| crystal | system | method | remark | result |
|---|---|---|---|---|
| monoclinic ZrO₂ | vanadium replacing Zr, charge 0, spin 1/2, about C1 symmetry, nucleus: V with 6 O at 1.76 to 2.35 Å, part of the defect and with the most spin | DD-PBE0 on HSE06 geometries | - | net spin on the atom (in its Voronoi cell) 0.998 electrons |
| non-crystalline In-Zn oxide of metal composition In:Zn = 2:1 | O atom (bonded to 2 In and 2 Zn; to 1 In and 2 Zn without the defect; 3.51 Å from the defect) at interstitial H (charge -1; as a hydroxyl; nearest metals Zn at 2.5 Å, Zn at 2.7 Å, In at 2.7 Å, In at 3.0 Å and In at 3.0 Å) | r2SCAN | not checked against measurements; a learned potential made the glass; the structure isn't a minimum in HSE06; it may ionize in a larger cell; metals trap two of the electrons, and in HSE06 such forms are almost never as stable as charge +1; includes a lasting rearrangement of the glass; without the cell's charged background, about 0.2 eV higher per unit of positive charge; with the core hole its sign may differ | initial-state O 1s binding-energy shift (relative to its element's mean in the defect-free film) 0.04 eV; initial-state O 1s binding-energy shift (relative to the same atom without the defect) 0.30 eV |